Calculated properties

formula & space group & case & method & remark & result \\
\hline
attack of HF(aq) that breaks the Si–N bond of SiF3-N(SiH3)2 (a cluster representing silicon nitride) & - & A-type (associative) path, +1 explicit H2O, 1 M etchant & DLPNO-CCSD(T)/CBS//B3LYP-D4 plus ωB97M-V/SMD solvation & this method missed its lab check; ωB97M-V's Si-N barriers are far below those from measured etch rates & Gibbs energy barrier at 25 °C (largest rise from the reactants or any minimum reached first) 71.7 kJ/mol; log10 of the Eyring rate per bond in s⁻¹ (25 °C, 1 mol/L of etchant) 0.2 \\
the reaction MoI4* + Al* → MoI3* + AlI* on Mo(110) precovered with 14.3 Al per nm² & - & 1.12 nm² cell & harmonic transition-state theory on RPBE//rev-vdW-DF2 & may be too fast, as any rise to the separated fragments isn't counted & log10 of the forward rate constant in s⁻¹ (200 °C, per site at unit coverages) 6.9; log10 of the forward rate constant in s⁻¹ (300 °C, per site at unit coverages) 7.9; log10 of the forward rate constant in s⁻¹ (400 °C, per site at unit coverages) 8.6 \\
diamond(111), with one H on each top C atom, after replacing 4.6 H per nm² by F & - & removal of one surface atom as CF(g), 0.88 nm² slab cell & rev-vdW-DF2//r2SCAN+rVV10 & not checked against measurements; an upper bound & removal energy (at the easiest site found, with any ligands taken from the surface) 9.82 eV \\
Cl adatom on W(100) & - & Cl at 1.2 at./nm², strongest binding site & rev-vdW-DF2 & - & height of Cl above the clean surface's top atoms 2.12 Å; distance from Cl to the nearest W 2.49 Å; Bader charge of Cl -0.60 e \\
zinc-blende SiGe & - & Ag_Si defect, chemically ordered alloy, total spin moment of 2 μ_B in the -1 charge state and 1 μ_B in the -2 charge state & DFT-HSE06 & the spin is unsure & transition level above valence band (-1/-2) 0.88 eV; transition level below conduction band (-1/-2) 0.21 eV \\
HfN & Fm-3m & Pd migration by the vacancy mechanism, on Hf's site, paired with a vacancy of Hf, rich limits set by the pure elements or spontaneous vacancies, ignoring other compounds & optB86b-vdW on r2SCAN geometries & the same calculation in r2SCAN missed its lab check; diffusion in real samples may be far faster & activation energy of diffusion with equilibrium vacancies (Hf-rich) 4.64 eV; activation energy of diffusion with equilibrium vacancies (N-rich) 2.99 eV \\
layered hexagonal (held flat) GaN with Mg on 8.33% of the cation sites and Si on 8.33% of the cation sites & - & clamped to the wurtzite phase's (0001) plane at 0% biaxial strain, one quasi-random Ga40Mg4Si4N48 cell & r2SCAN+rVV10 & - & volume per cation site 21.58 Å³; c/a ratio 1.565; mean in-plane stress (positive if tensile) -19.3 GPa \\
adsorbate-free Ir(111) & - & band of the rock of CH3 bonded to Al and Ir (the higher in wavenumber of 2 such; one mode per cell) at the reacting site before the step Cl* + AlMe2* → AlMe2Cl (earlier: AlMe2Cl monomer dissociates at its bond to Cl), 1.0 nm² per periodic cell & DFT-PBEsol & such values missed their lab check in r2SCAN+rVV10 & harmonic wavenumber 750 cm-1 \\
interstitial H near the a-La2O3/a-SiO2 interface & - & d = 1.6 Å from interface 2 into a-La2O3, first shell: 1 La / 1 O (charge +1), 3 La (charge -1) & DFT-HSE06 & one site in one model; the H stays a proton, with its electrons on the stack's own atoms; this method missed its lab check & isotropic La-139 hyperfine coupling of the atom with the most spin (charge state 0) 385.7 MHz \\
cubic In2O3 & - & Zn_In-Si_In pair, charge 0, C1 symmetry, local vibrational mode: the 3rd highest of 4 found about its light atoms & PBEsol at r2SCAN's lattice & its lab check passed, but had no case like this; the structure may be metastable in r2SCAN & harmonic wavenumber 703 cm-1 \\
HfZrO4 & Pc & Y_Zr-Y_Hf pair, polar orthorhombic phase, Hf and Zr in alternate (001) planes, charge -1, spin 1/2, about C1 symmetry, nucleus: Y with 7 O at 2.20 to 2.34 Å, part of the defect, 3.9 Å from the atom with the most spin & PBEsol on HSE06 geometries & this charge is never the stable one; the isotropic part lacks core polarization & isotropic ⁸⁹Y hyperfine coupling a 0.85 MHz; axial ⁸⁹Y hyperfine coupling b (A∥ = a + 2b) -0.03 MHz \\
amorphous TiO2 network & - & one triplet O2 molecule, at one cell's bottleneck, in a ring of 4 Ti and 4 O atoms, centred 1.95 Å from the nearest atom of the undisturbed glass, closest contact O to Ti 2.26 Å & r2SCAN on r2SCAN+rVV10 geometries & not checked against measurements; a learned potential made the glass; bonds of the glass change; the search can miss sites where the gas takes an electron or reacts; the gas is partly an ion, which semilocal DFT favours; a lower path may be missing & barrier to permeation (highest point of the easiest path through the glass, relative to the free gas) 3.53 eV; barrier to diffusion (highest point of the easiest path through the glass, relative to the lowest site) 2.36 eV \\
clean GaSb(110) & - & reaction GaCl3(g) → GaCl2* + Cl* (dissociative adsorption; GaCl2 goes to the Sb atom and Cl to the Ga atom) at two bonded surface atoms (bare Ga and bare Sb), 1.58 nm² cell & ωB97M-V//r2SCAN+rVV10 & not checked against measurements & adsorption energy before reaction (negative if bound) -2.10 eV; reaction energy (from the separated reactants to the product) -1.78 eV \\
adsorbate-free InAs(110) & - & reaction H2Se(g) → SeH* + H* (dissociative adsorption; SeH goes to the In atom and H to the As atom) at two bonded surface atoms (bare In and bare As), in-plane supercell area 1.57 nm² & RPBE//r2SCAN+rVV10 & r2SCAN+rVV10 missed its lab check on barriers & activation barrier (from the adsorbed state) 0.72 eV; transition-state energy (relative to the separated reactants) 0.45 eV; reverse barrier 0.95 eV \\
polar orthorhombic (Pca21) ZrO2 with La on 6.25% of the cation sites, Sc on 6.25% of the cation sites and compensating vacancies on 3.12% of the O sites & - & stress-free, one quasi-random Zr28La2Sc2O62 cell & DFT-HSE06 & not checked against measurements; a more distorted form of the stress-free polar phase is lower & Hill bulk modulus 192 GPa; Hill shear modulus 88 GPa \\
TS1 for F⁻ cleaving the Si-N bond of Si(OH)3-NHSiH3, a Si3N4 cluster model, in water & - & 2 further explicit waters, etchant at 1 mol/L, associative path; at this point: Si-F forms & B3LYP-D4/C-PCM & - & Si-N distance (bond to the leaving group) 1.715 Å; magnitude of the imaginary frequency 119 cm-1; Si-F distance (forming bond) 2.232 Å; angle between the forming bond and the bond to the leaving group 80 degrees \\